Formula; Symmetry; Case; Theory; Remark; Result
α-Al2O3; R-3c; C on Al's site next to a vacancy of Al, charge 0, spin 1, about C1 symmetry, nucleus: O with 4 Al at 1.85 to 2.07 Å, 2.45 Å from the atom with the most spin; PBEsol on HSE06 geometries; the ground state is unsure; "¹⁷O isotropic hyperfine coupling constant -5.19 MHz; uniaxial hyperfine constant b of the oxygen-17 nucleus (A∥ = a + 2b) -12.2 MHz; N↑ − N↓ in the atom's Voronoi cell 0.153 electrons"
m-HfO2; -; Au incorporated on the Hf sublattice, charge +2, spin 1/2, about C1 symmetry, nucleus: O with 4 Hf at 2.15 to 2.24 Å, 2.52 Å from the atom with the most spin; r2SCAN on HSE06 geometries; in a test radical the isotropic part was over 25% off the all-electron value; "¹⁷O isotropic hyperfine coupling constant -7.13 MHz; uniaxial hyperfine constant b of the oxygen-17 nucleus (A∥ = a + 2b) -5.95 MHz"
low quartz (SiO2); -; Se incorporated on the O sublattice, charge +1, spin 1/2, about C1 symmetry, nucleus: O with 2 Si at 1.62 Å, 3.12 Å from the atom with the most spin; PBEsol on HSE06 geometries; -; "¹⁷O isotropic hyperfine coupling constant -12.2 MHz; uniaxial hyperfine constant b of the oxygen-17 nucleus (A∥ = a + 2b) -5.20 MHz; electric quadrupole interaction constant eQV_zz/h of O-17 -5.01 MHz; N↑ − N↓ in the atom's Voronoi cell 0.038 electrons"
m-ZrO2; -; As incorporated on the Zr sublattice, charge -2, spin 1/2, about C1 symmetry, nucleus: O with 1 As at 1.85 Å and 2 Zr at 2.04 to 2.19 Å, 1.85 Å from the atom with the most spin; r2SCAN on HSE06 geometries; "this charge is never the stable one; in a test radical the isotropic part was over 25% off the all-electron value"; "¹⁷O isotropic hyperfine coupling constant -15.1 MHz; uniaxial hyperfine constant b of the oxygen-17 nucleus (A∥ = a + 2b) -8.11 MHz"
InGaZnO4; P2/m; Ag incorporated on the Ga sublattice, Ga and Zn ordered in rows, charge -1, spin 1/2, about Cs symmetry, nucleus: O with 1 Ag at 2.09 Å and 3 In at 2.16 to 2.19 Å, 2.09 Å from the atom with the most spin; DFT-HSE06; -; "¹⁷O isotropic hyperfine coupling constant -53.5 MHz; uniaxial hyperfine constant b of the oxygen-17 nucleus (A∥ = a + 2b) -19.9 MHz; electric quadrupole interaction constant eQV_zz/h of O-17 -2.05 MHz; asymmetry of the EFG tensor 0.08; N↑ − N↓ in the atom's Voronoi cell 0.119 electrons; site-projected net spin of s character (PAW sphere) 0.007 electrons"